compound & space group & functional & result \\
\hline
Ca₂HfZrGe₂O₁₀ & P1̄, no. 2 & DFT (r2SCAN) & formation enthalpy -3.00 eV/atom \\
ZnPdP & F4̄3m, no. 216 & hybrid DFT (HSE06) & density of states within about 0.2 eV of the Fermi energy 0.363 states/eV per atom; Fermi-surface average of v_F 8.639 10⁵ m/s \\
Mg₂CaI₆ & C2/m, no. 12 & HSE06+D3 & calculated minimum direct band gap 4.583 eV \\
V₂Rh₃ & Immm, no. 71 & AM05 & calculated energy gap 0.00 eV \\